Calculated properties

an O vacancy with added H near the interface of Si4O5N2 on Si(001), 4.7 Å into the amorphous Si4O5N2 from interface 1 by HSE (remark: one site in one model; one charge is only metastable; its depth differs with its charge; this method missed its lab check) => defect level (0/-1) above E_V of silicon 1.59 eV
interstitial H near the interface of HfSiO4 on Si(001), 0.1 Å into the Si from interface 2, the lower (001) face of Si against HfSiO4, bonded to 1 O at charge +1, bonded to 1 Si at charge -1 by HISS (remark: one site in one model; a metastable level in HSE06; its rebonding leaves an atom further out short of a bond; the same calculation in HSE06 missed its lab check) => defect level (+1/0) above E_V of silicon 1.17 eV, defect level (0/-1) above E_V of silicon 0.82 eV
interstitial H near the interface of nitrided SiO2 on Si(110), z = 0.5 Å into a-SiO2 (z = 0 at interface 1), nearest bonded atoms 1 N at q = +1 and 1 Si at q = -1 by HSE (remark: one site in one model; one charge is only metastable; the H stays a proton, with its electrons on the stack's own atoms; this method missed its lab check) => defect level (+1/0) above E_V of silicon 1.60 eV, trap depth below the Si conduction band, +1/0 transition -0.48 eV, E_t − E_v (+1/0), a-SiO2 5.09 eV, separation between the amorphous SiO2 conduction-band edge and the +1/0 trap level, E_C − E_t 2.38 eV
B substituting for the Si atom at a dangling-bond site (three Si back bonds) near the HfO2/Si(001) interface, 0.7 Å into the silicon from its lower (001) interface with HfO2 (interface 2) by r²SCAN (remark: one site in one model; the same calculation in HSE06 missed its lab check) => defect level (0/-1) above E_V of silicon 0.51 eV